{"formula": "4H-SiC", "case": "Cd at the Si position (Cd_Si), lattice site of multiplicity 2 and Wyckoff letter b, bonded to 4 C, bond lengths averaging 1.89 Å", "xc": "r²SCAN with HSE06 band edges", "remark": "the host's gap may be too narrow", "acceptor ionization energy (0/-) [eV]": 1.18, "(0/-) charge transition level below the CBM [eV]": 1.95, "(-/2-) charge transition level above the VBM [eV]": 1.63, "(-/2-) charge transition level below the CBM [eV]": 1.50}
{"formula": "AlNi", "sg": "Pm-3m, #221", "case": "freestanding (110) thin film (t = 1.82 nm), 9 layers of atoms, upper face decorated with ordered hydrogen adatoms (8.6 nm⁻²), J ∥ [001], T = 300 K", "xc": "PBEsol on rescaled r²SCAN geometries", "remark": "not checked against measurements", "width-normalized ballistic conductance at ΔEF = -0.2 eV [G₀/nm]": 20.2, "width-normalized ballistic conductance at ΔEF = -0.1 eV [G₀/nm]": 19.4, "width-normalized ballistic conductance at ΔEF = +0.1 eV [G₀/nm]": 18.6, "width-normalized ballistic conductance at ΔEF = +0.2 eV [G₀/nm]": 18.5}
{"formula": "o-HfO2:Ce (Pca2₁, 6.25% of cations) with the dopants filling successive neighbouring cation planes stacked along [010]", "case": "σ = 0, Hf30Ce2O64 supercell", "xc": "LDA", "a lattice parameter [Å]": 5.202, "cell length b [Å]": 5.006, "c-axis lattice parameter [Å]": 5.024}
{"formula": "c-Si", "case": "interstitial O neighboring a substitutional Sb dopant (O_i–Sb_Si), charge +1, C1 but nearly Cs symmetry, atom: the defect's O, with 2 Si as neighbours", "xc": "r2SCAN", "on-site force constant along the stiffest axis (all other atoms fixed) [eV/Å²]": 64.7, "intermediate principal value of the onsite force-constant tensor Φii (all other atoms clamped) [eV/Å²]": 1.36, "on-site IFC (softest axis, other atoms fixed) [eV/Å²]": 0.88}